formula	case	method	remark	¹¹⁵In C_Q [MHz]
low-density amorphous structure of InGaZnO4 at 4.75 grams per cubic centimetre	In atom (bonded to 5 O at 2.11 to 2.24 Å), sample 8, generated by quenching, no defect introduced	r2SCAN with semicore states	such values missed their lab check, which had only other elements; a learned potential made the glass	234